First-principles data

DFT-r2SCAN predicts that indium gallium aluminum oxide (InGaAl2O6) (C2/c) has an effective mass of electrons of 0.35 m0.
DFT-PBEsol predicts that the (100) face of lanthanum germanide (LaGe) (Cmcm) (4.5 Å thick layer) has a workfunction of 2.99 eV.
DFT (LDA) gives the (11-20) surface of Co3AgCu3 (R3m) (6.4 Å film) a density of states within about 0.2 eV of the Fermi energy of 0.789 states/eV per atom and a largest single-site spin moment (m_max) of 1.824 Bohr magnetons.
DFT-r2SCAN gives a neutral niobium vacancy (next to 4 As and 2 P) in Ta3Nb5As3P5 (Cm) (32-site supercell, all Δμ = 0 relative to the elemental phases) an E_f of 3.94 eV.
DFT-r2SCAN predicts that the (001) face of Mg-Pd-Ga compound Mg2Pd2Ga3 (C2/m) (12.4 Å thick layer) has a workfunction of 4.16 eV.
optB86b-vdW gives a neutral tellurium vacancy (site 1 of 6) in beryllium mercury zinc telluride (Be2HgZn3Te6) (Cm) (36-site supercell, all Δμ = 0 relative to the elemental phases) (remark: doubtful: it includes the strain energy of another functional's geometry) an E_f of 3.03 eV.
DFT-r2SCAN predicts that S substituting for P (site 4 of 4) in In3Al3P4As2 (P3m1) (1 in 12) has a cell parameter a of 4.062 Å, a unit-cell edge length c of 20.08 Å, a ⟨d_NN⟩ (dopant site, 4-fold coordination) of 2.557 Å and a relative change in volume per atom of 0.251 %.
vdW-DF3-opt2 gives a cadmium dopant on a gold site (11-fold site) in Au-Zn-Sn compound Au2Zn3Sn2 (P6_3/mmc) (on 1 of 12 sublattice sites) (remark: doubtful: it includes the strain energy of another functional's geometry) a substitution energy E_sub of 1.02 eV.
As measured, undoped SiO2 (phase not stated) has a band gap of 9.0 eV (300 K). DFT-PBEsol gives a chromium dopant on a silicon site in beta-cristobalite SiO2 (I-42d) (on 1 of 16 sublattice sites) (remark: doubtful) a calculated maximum gap around the Fermi energy of 2.177 eV.
DFT-HSE06 gives a titanium dopant on a zirconium site in Hf-Zr-V-Bi compound Hf3Zr3VBi2 (P31m) (on 1 of 9 sublattice sites) a substitution energy E_sub of 0.46 eV.
BEEF-vdW predicts that the (100) face of rubidium platinum telluride (Rb2PtTe2) (Immm) (10.0 Å thick layer) has a calculated energy gap of 0.00 eV.
DFT-PBEsol gives a neutral hafnium vacancy (8-fold site) in Hf-Ta-Ru compound Hf3TaRu2 (P4/mmm) (supercell size: 24 atoms) a density of states within about 0.4 eV of the Fermi energy of 0.760 states/eV per atom.